Computed values

Cu₃Ti₂ [No. 129] was studied in DFT (r2SCAN), where its reflectance at a wavelength of 450 nm equals 47 %, its reflectance at a wavelength of 550 nm equals 55 %, its reflectance at a wavelength of 633 nm equals 54 % and its reflectance at a wavelength of 650 nm equals 54 %. Within r2SCAN+U+rVV10, Br₄CoTl₂ [No. 11] is found to have an elastic constant C11 of 25.9 GPa, an elastic constant C12 of 8.8 GPa, an elastic constant C13 of 14.6 GPa, an elastic constant C22 of 30.3 GPa, an elastic constant C23 of 11.0 GPa and an elastic constant C33 of 35.9 GPa.